{"compound": "tetragonal Co4HfAs2", "space_group": "P42/mnm, #136", "method": "GGA-PBEsol", "bulk modulus B [GPa]": 209}
{"compound": "rhombohedral In3Sc2N5", "space_group": "R3m, #160", "method": "optPBE-vdW", "directionally averaged hole effective mass (harmonic mean) [m₀]": 0.499}